Computed values

When Cl on Se's site beside a vacancy of Se across the layer in free-standing monolayer 2H-WSe2 is calculated with DFT-HSE06 (remark: not checked against measurements), the E^f[D^0] with Cl2 gas and solid Se as reservoirs is 3.66 eV.

When the bcc Ta(110) / bcc W(110) junction (listed from the bottom up, strained by up to 2.1%, close-packed rows parallel) is calculated with PBEsol + spin-orbit coupling + Landauer transport (remark: the same calculation in r2SCAN missed its lab check; an idealized interface), the area-normalized resistance is 1.18 fΩ m², the electron reflection coefficient R (mean), bottom Ta side incidence is 73.9 %, the average probability that an electron coming from the upper W is reflected is 34.5 % and the G/A (Landauer) is 0.4578 ×10¹⁵ S/m².

We ran r²SCAN-D4//ωB97X-D3(BJ) on the gas-phase dissociative electron attachment e⁻ + MoF5(NHtBu) → MoF4(NHtBu)⁻ + F (remark: not checked against measurements) and found that its thermochemical onset at 0 K is 1.54 eV.

We ran DFT-r2SCAN on an interstitial N2 molecule in amorphous In2O3 (at a site beside a void where it rests at charge 0 as an N2 molecule, with N bonded to no metal, and N bonded to no metal, Fermi level at the conduction band minimum, against N2 gas) (remark: a learned potential made the glass; not checked against measurements; without dispersion; one site in one model) and found that its E_form, charge state 0 is 0.75 eV.